Calculations on IrAgCu2Al4 intermetallic (space group P3m1) with HSE06 yield a formation energy of -0.43 eV per atom.

With vdW-DF2, we obtain for Cd3HgSe2Te2 (space group P3m1) a formation energy of -0.39 eV per atom.

With AM05, we obtain for Sr2P2O7 (space group C2/m) a formation energy of -2.78 eV per atom.

Calculations on CuSO4 (space group I-4) with MACE-MPA-0 (machine-learned potential) (remark: doubtful: it relaxed to a cell whose proportions differ from the given one's by over 8%) yield a formation energy of -1.23 eV per atom. In experiments on CuSO4 (orthorhombic, Pnma), the formation enthalpy is -769.9 kJ/mol (298 K).

Calculations on CaTi2O5 (calcium titanium oxide) (space group C2) with r2SCAN+rVV10 yield a formation energy of -3.42 eV per atom.

Calculations on Hg2ZnSSe2 (space group P3m1) with LDA (remark: doubtful: it includes the strain energy of another functional's geometry) yield a formation energy of -0.35 eV per atom.

With MACE-MPA-0 (machine-learned potential), we obtain for MgLaCd2 intermetallic (space group Fm-3m) a formation energy of -0.35 eV per atom.

Calculations on ordered Mg0.25Zn0.75Se (space group P-43m) with vdW-DF3-opt2 yield a formation energy of -0.81 eV per atom.